Calculated properties

RbVCl5 (Imm2) by r2SCAN+U+rVV10 => Rb 4p orbital occupancy per atom 6.0, centroid of the occupied Rb 4p PDOS (E_VBM = 0) -9.56 eV, V 3d orbital occupancy per atom 3.4, centroid of the occupied V 3d PDOS (E_VBM = 0) -2.91 eV, Cl 3p orbital occupancy per atom 5.4, centroid of the occupied Cl 3p PDOS (E_VBM = 0) -2.28 eV